Simulation summary

Task: estimate the PET-OMat-S (machine-learned potential) result for MnSi4Ta (space group C2/m).
Answer: formation energy -0.34 eV per atom

Q: What does PET-MAD-S 1.6 (machine-learned potential) give for the (110) surface of rock-salt TlBr (space group Fm-3m) (18.6 Å film)?
A: The surface energy is 0.17 J/m².

Task: estimate the DFT-LDA result for a (100)-oriented surface of CSiTi2 (space group Imm2) (4.4 Å film).
Answer: work function 4.24 eV

Q: What does r²SCAN+D4 give for a 2D sheet of MgSbSe3 (space group R-3) (3 layers)?
A: The cleavage energy is 0.25 J/m².

Task: estimate the DFT (PBEsol) result for a (110)-oriented surface of chalcopyrite AgInSe2 (space group I-42d) (8.6 Å film).
Answer: surface energy 0.33 J/m²

Q: What does DFT (PBEsol) give for KGeI3 (space group R3m)?
A: The mean electron effective mass is 0.21 electron masses.

Q: What does LAK give for a 2D sheet of ordered MoSe1.5Te0.5 (remark: doubtful: it includes the strain energy of another functional's geometry)?
A: The formation energy is -0.52 eV per atom.

Task: estimate the r2SCAN meta-GGA result for a (010)-oriented surface of N5NbTi2Zr2 (space group Immm) (8.8 Å film).
Answer: work function 2.40 eV

Q: What does DFT-LDA give for C substituting for N (next to 3 Cr and 3 W) in VWCrN3 (space group P3m1) (16.7% C)?
A: The density of states within about 0.4 eV of the Fermi level is 0.478 states/eV per atom.

Task: estimate the PBE+D3(BJ) result for a tellurium substitutional on iodine (TeI) (site 3 of 6) in CuI (space group P3m1) (1 in 18) (remark: doubtful).
Answer: lattice constant c 21.23 Å and mean distance from the doped site to its 4 nearest neighbours 2.557 Å

Q: What does r2SCAN meta-GGA give for a tantalum substitutional on yttrium (TaY) in B2C2Y (space group P4/mbm) (1 in 8)?
A: The lattice constant a is 5.326 Å, the lattice constant c is 3.500 Å, the mean distance from the doped site to its 16 nearest neighbours is 2.640 Å and the change in volume per atom is -2.612 %.

Q: What does DFT (PBE) give for a sheet of NaGaO2 (remark: doubtful)?
A: The electron affinity is 1.24 eV.

Task: estimate the PBE+SOC result for ordered In0.8Al0.2As (space group I-4) (remark: doubtful: it includes the strain energy of another functional's geometry).
Answer: formation energy -0.31 eV per atom

Q: What does r2SCAN meta-GGA give for a (100)-oriented surface of FeNi3 (space group Pmmn) (4.0 Å film)?
A: The work function is 4.90 eV.

Q: What does DFT (PBE) give for a (010)-oriented surface of AsGaSn2Y2 (space group Amm2) (4.4 Å film)?
A: The mean distance to the nearest neighbour is 2.878 Å, the distance between the film's outermost nuclei is 2.777 Å and the shortest distance between two atoms is 2.845 Å.

Task: estimate the PBE+D3(BJ) result for a 2D sheet of BiSbSeTe2 (space group R3m) (1 layer).
Answer: formation energy -0.16 eV per atom

Task: estimate the PBE+D4 result for a (10-10)-oriented surface of AgF2H (space group R-3m) (7.8 Å film).
Answer: ionization potential 6.20 eV

Q: What does DFT (PBE) give for a neutral tantalum antisite on the hafnium site (TaHf) in HfSi2Ta (space group R-3m) (28-atom cell)?
A: The density of states within about 0.4 eV of the Fermi level is 0.493 states/eV per atom.

Q: What does r2SCAN meta-GGA give for a vanadium substitutional on titanium in MoTe4Ti (space group P-6m2) (25% V)?
A: The density of states within about 0.4 eV of the Fermi level is 0.312 states/eV per atom, the spin polarisation near the Fermi level is 30.26 %, the net spin moment of the cell is 1.705 μB and the largest spin moment on one atom is 1.623 μB.

Task: estimate the r2SCAN meta-GGA result for a (010)-oriented surface of ordered Sb2Te2.5Se0.5 (space group Cm) (6.3 Å film) (remark: doubtful: it includes the strain energy of another functional's geometry).
Answer: surface energy 0.33 J/m²

Q: What does HSE06 hybrid DFT give for a 2D sheet of rhombohedral Cl3Cr (2 layers)?
A: The largest spin moment on one atom is 2.760 μB.

Task: estimate the PET-OMAD-S (machine-learned potential) result for a (11-20)-oriented surface of CdPbSeTe (space group R3m) (4.3 Å film).
Answer: surface energy 0.19 J/m²

Task: estimate the PET-OMat-S (machine-learned potential) result for ordered Hf0.5Zr0.5Fe2 (space group P-6m2).
Answer: shear modulus (Hill average) 61.15 GPa, Young's modulus (Hill average) 153.8 GPa, elastic constant C11 184.9 GPa, elastic constant C12 57.39 GPa, elastic constant C13 64.09 GPa and elastic constant C33 213.7 GPa

Task: estimate the vdW-DF-cx result for a (110)-oriented surface of zinc blende BiGa (4.5 Å film).
Answer: electron affinity 3.57 eV